Simulation summary

Within r2SCAN + defect scattering theory, lutetium monosilicide (space group Cmcm) (remark: not checked against measurements; this defect holds the excess only above a site fraction of about 1e-10 at 400 °C) is found to have a residual resistivity per at.% of excess Si (dilute limit, with off-center Si on Lu's site as the compensating defect) of 44.7 μΩ cm.